Calculated properties

The Mo interstitial (Mo_i) in α-alumina (spin magnetic moments of 3 and 2 μB in charge states +3 and +2, respectively) was studied in HSE06 (remark: the same atoms are lower as another defect), where its transition level ε(+2/+3) measured from the VBM equals 2.90 eV and its transition level ε(+2/+3) measured down from the CBM equals 5.22 eV.
A Cl atom (bonded to Si) of intact adsorbed SiMeCl3 on uncovered (0001) face of ruthenium (coverage 0.99 × 10¹⁴ cm⁻²) was studied in r2SCAN ΔSCF on r2SCAN+rVV10 geometries (remark: its lab check passed, but had no case like this; at best metastable, as a reacted form is lower; the hole is probably overscreened in this small cell; a charge-transfer final state, so the main line may lie higher), where its Cl 2p3/2 core-level binding energy relative to EF (calibrated against one experimental peak) equals 200.74 eV.
a shorted capacitor of tetragonal (P4mm) PbTiO3 (001) between Pt(001) electrodes (17 cation planes thick, ending in TiO2, fcc Pt strained to fit the film, abrupt single-domain model, with Al in place of all the outermost cations at its top interface, polarized toward the top interface) was studied in RPBE on r2SCAN+rVV10 geometries (remark: not checked against measurements; carriers spilled into the film in r2SCAN+rVV10, so barriers and fields reflect a pinned band edge, not the interface), where its top-interface CBO shift from the stoichiometric-interface value equals -0.35 eV.
An O atom (bonded to 1 O at 1.45 Å, 1 Ga at 1.97 Å and 1 In at 2.23 Å; 3.3 Å from the defect's centre; 3.2 Å into the amorphous InGa3Zn2O8 from the interface) at a Ga vacancy with added H (charge 0; 1.5 Å into the amorphous InGa3Zn2O8 from the interface) in a stack of amorphous Al2O3 on amorphous InGa3Zn2O8 was studied in HSE06 (remark: one small model of the interface; includes a wider rearrangement of the stack; atoms move off their sites), where its q_O (IAO, ground state) equals -0.44 e.